First-principles data

[r²SCAN+rVV10] cubic SnTe: mass density = 6.46 g cm⁻³, atomization energy per atom = 3.27 eV/atom, Fermi-level density of states = 0.002 per eV per atom [measured: density 6.45 g/cm³ (cubic), cohesive energy 568 kJ/mol (heats of formation)]
[r2SCAN meta-GGA] Cu5Si2S (P-1): mass density = 5.86 g cm⁻³, E_compound − E_competing phases = 53 meV per atom, atomization energy per atom = 4.12 eV/atom, Fermi-level density of states = 0.22 per eV per atom
[r²SCAN+rVV10] Mn2InTiTe5 (P3m1): mass density = 5.69 g cm⁻³, E_compound − E_competing phases = 97 meV per atom, atomization energy per atom = 3.53 eV/atom, Fermi-level density of states = 0.25 per eV per atom
[r²SCAN+rVV10] CdMoTe2 (Cm): mass density = 6.22 g cm⁻³, E_compound − E_competing phases = 26 meV per atom, atomization energy per atom = 3.44 eV/atom, Fermi-level density of states = 0.21 per eV per atom
[r2SCAN meta-GGA] Sc9B (C2/m): mass density = 3.04 g cm⁻³, E_compound − E_competing phases = 34 meV per atom, atomization energy per atom = 4.35 eV/atom, Fermi-level density of states = 0.73 per eV per atom
[r2SCAN meta-GGA] ZnNbN (Amm2): mass density = 7.73 g cm⁻³, E_compound − E_competing phases = 163 meV per atom, atomization energy per atom = 4.96 eV/atom, Fermi-level density of states = 0.15 per eV per atom
[r2SCAN meta-GGA] BeCrO3 (Pmn21): mass density = 4.29 g cm⁻³, E_compound − E_competing phases = 35 meV per atom, atomization energy per atom = 5.63 eV/atom, Fermi-level density of states = 0.09 per eV per atom
[r2SCAN meta-GGA] AlN (Fm-3m): mass density = 4.14 g cm⁻³, atomization energy per atom = 5.65 eV/atom [measured: AlN (P63mc): density 3.25 g/cm³ (ceramic), cohesive energy 267 kcal/mol (four-coordinate structure)]
[DFT (PBEsol)] Zr5C4Sb (P63/mmc): mass density = 7.13 g cm⁻³, Fermi-level density of states = 0.20 per eV per atom
[r2SCAN meta-GGA] BaC8 (Cmmm), no spin: mass density = 3.47 g cm⁻³, atomization energy per atom = 7.09 eV/atom, Fermi-level density of states = 0.199 per eV per atom
[r2SCAN meta-GGA] Y2Ti3N6 (C2/m): mass density = 5.03 g cm⁻³, atomization energy per atom = 6.34 eV/atom
[r2SCAN meta-GGA] Au4ZrO4 (P21): mass density = 11.91 g cm⁻³, E_compound − E_competing phases = 94 meV per atom, atomization energy per atom = 4.62 eV/atom, Fermi-level density of states = 0.11 per eV per atom
[r²SCAN+rVV10] Ag4TiTe4 (Ama2): mass density = 7.32 g cm⁻³, atomization energy per atom = 3.32 eV/atom, Fermi-level density of states = 0.141 per eV per atom
[r2SCAN meta-GGA] Sn (P42/ncm): mass density = 5.43 g cm⁻³, atomization energy per atom = 3.22 eV/atom [measured: Sn (body-centred tetragonal, I41/amd): density 7.28 g/cm³; Sn (phase not stated): cohesive energy 301 kJ/mol (atomization enthalpy at 0 K)]
[r2SCAN meta-GGA] Cu3RuO4 (P-1): mass density = 6.49 g cm⁻³, E_compound − E_competing phases = 69 meV per atom, atomization energy per atom = 4.43 eV/atom, Fermi-level density of states = 0.12 per eV per atom
[r2SCAN meta-GGA] ScGa2N3 (Cmc21): mass density = 5.11 g cm⁻³, E_compound − E_competing phases = 135 meV per atom